At the r²SCAN+SOC level, D022 niobium trialuminide shows a density of states within about 0.4 eV of the Fermi energy of 0.157 states/eV per atom.
According to HSE, Mo1 Ta6 (001) (I4/mmm, no. 139) (11.5 Å thick film) has a calculated E_gap of 0.00 eV.